DFT results

compound, space group, case, theory, remark, "initial-state term of ΔEB(B 1s) (reference: B on the Si site, defect charge -1) [eV]"
4H-SiC, P63mc, "B on C's site next to Si on C's site, 4H polytype, charge +1, on the C site with 4 Si at 1.89 Å, atom: B with 4 Si at 1.92 to 2.12 Å, part of the defect", r2SCAN ΔSCF, "such values missed their lab check, which had only other elements", -0.86